Calculated properties

gas-phase reaction SiH3(NSi2H6) + HF → SiH3F + disilazane, NSi2H6: disilylamido; transition-state theory on PBE0-D3(BJ) (remark: not checked against measurements; the barrier from the reactants' complex may be much higher); log10 of the rate per molecule in s⁻¹ under 100 Pa of the co-reactant (200 °C) -3.1; log10 of the rate per molecule in s⁻¹ under 100 Pa of the co-reactant (300 °C) -2.1; log10 of the rate per molecule in s⁻¹ under 100 Pa of the co-reactant (400 °C) -1.3